Simulation summary

Li2BaSi (space group #59) by DFT-r2SCAN → interband transition threshold 0.58 eV, solar absorptivity of the opaque material 58 %, visible light transmission (VLT) through a 10 nm film 29 %, spectral width of the indefinite-permittivity range 0.00 eV, mean imaginary part of the interband dielectric function from 800 to 2500 nm 5.5
BaB6 (space group #221) by DFT-r2SCAN → interband transition threshold 1.75 eV, solar absorptivity of the opaque material 71 %, visible light transmission (VLT) through a 10 nm film 55 %, mean imaginary part of the interband dielectric function from 800 to 2500 nm 0.04
Ba2AcPaN4 (space group #10) by DFT-r2SCAN → interband transition threshold 0.65 eV, solar absorptivity of the opaque material 76 %, visible light transmission (VLT) through a 10 nm film 70 %, spectral width of the indefinite-permittivity range 0.00 eV, mean imaginary part of the interband dielectric function from 800 to 2500 nm 1.8
Y2CH2 (space group P-3m1) by DFT-r2SCAN → interband transition threshold 0.85 eV, solar absorptivity of the opaque material 69 %, visible light transmission (VLT) through a 10 nm film 50 %, spectral width of the indefinite-permittivity range 0.00 eV, mean imaginary part of the interband dielectric function from 800 to 2500 nm 3.6